Computed values

We ran rev-vdW-DF2 on (CH3)2NNH2* on CO-precovered Rh(111), 9.9 CO nm⁻² (simulation cell of 1.01 nm² in the surface plane) and found that its shortest N–Rh bond length between adsorbate and surface is 2.12 Å, its internal C-N bond length of the adsorbate is 1.48 Å and its d_N–N of the adsorbed species is 1.48 Å.
When an O atom (bonded to 2 In and 1 Ga; 3.67 Å from the defect) at interstitial H (charge -1; as H on metal; nearest metals In at 1.8 Å, Ga at 2.0 Å, Zn at 2.0 Å, Ga at 2.8 Å and Ga at 3.1 Å) in amorphous phase of In-Ga-Zn-O with 3:2:1 cation stoichiometry is calculated with HSE06 on r2SCAN geometries (remark: such values missed their lab check; a learned potential made the glass; usually not the lowest form at this charge), the nuclear quadrupole coupling constant C_Q of ¹⁷O is 4.81 MHz.